Fr3Ag3Sb2 (francium silver antimonide) (space group R-3m) by HSE06 => lattice constant a 6.900 Å, lattice constant c 23.45 Å, density 6.368 g/cm³, mean distance to the nearest neighbour 3.221 Å, mean distance from Ag to its 2 nearest neighbours 2.711 Å
Pt3SeS5, Cu-for-Pt substitution (next to 6 S) in a sheet, 1 out of 9 by PBEsol => lattice constant a 3.551 Å, lattice constant b 18.44 Å, height between the outermost atoms 2.643 Å, mean distance from the doped site to its 6 nearest neighbours 2.352 Å, change in area per atom -0.680 %
Y5Ge3 (yttrium germanide) (space group P6_3/mcm), Zr-for-Y substitution (8-fold site), 1 out of 20 by r2SCAN => lattice constant a 8.478 Å, lattice constant c 6.390 Å, mean distance from the doped site to its 8 nearest neighbours 3.033 Å, change in volume per atom -1.248 %
Sc6IrAg5 intermetallic (space group Immm), Cd-for-Ag substitution (site 1 of 3), 1 out of 10 by r2SCAN => lattice constant a 4.766 Å, lattice constant b 6.844 Å, lattice constant c 14.30 Å, mean distance from the doped site to its 14 nearest neighbours 3.140 Å, change in volume per atom 0.728 %
Pt2Te3 (platinum telluride) (space group C2/m) by r2SCAN => lattice constant a 6.965 Å, lattice constant b 4.022 Å, lattice constant c 17.90 Å
Sc2Rh5CuB2 (scandium rhodium copper boride) (space group P4/mbm), C-for-B substitution, 1 out of 8 by r2SCAN => lattice constant a 9.200 Å, lattice constant c 3.052 Å, mean distance from the doped site to its 6 nearest neighbours 2.164 Å, change in volume per atom -0.194 %
Hf2FeIr2CoGa2 (space group P-4m2) by r2SCAN (remark: doubtful) => lattice constant a 4.364 Å, lattice constant c 6.198 Å
MgPb2Sn2S5 (magnesium lead tin sulfide) (space group R3m) by HSE06 => lattice constant a 4.064 Å, lattice constant c 50.34 Å, density 5.788 g/cm³, mean distance to the nearest neighbour 2.848 Å, shortest distance between two atoms 2.698 Å
NbRu2RhAl2 intermetallic (space group P4mm), Au-for-Ru substitution (8-fold site), 1 out of 8 by r2SCAN => lattice constant a 3.016 Å, lattice constant c 9.413 Å, mean distance from the doped site to its 8 nearest neighbours 2.671 Å, change in volume per atom 0.494 %
Sr2MnCu3Ge4 (strontium manganese copper germanide) (space group C222), Y-for-Sr substitution, 1 out of 6 by r2SCAN => lattice constant a 5.933 Å, lattice constant b 5.941 Å, lattice constant c 10.51 Å, mean distance from the doped site to its 16 nearest neighbours 3.254 Å, change in volume per atom -1.645 %
Ir3Co4Pt intermetallic (space group P4mm), Zn-for-Ir substitution (site 2 of 3), dopant: Zn, 8.33% by PBEsol => lattice constant a 2.639 Å, lattice constant c 14.21 Å, mean distance from the doped site to its 12 nearest neighbours 2.669 Å, change in volume per atom -0.319 %
Cd4SSe2Te (space group Amm2) by r2SCAN => lattice constant a 4.370 Å, lattice constant b 8.747 Å, lattice constant c 12.35 Å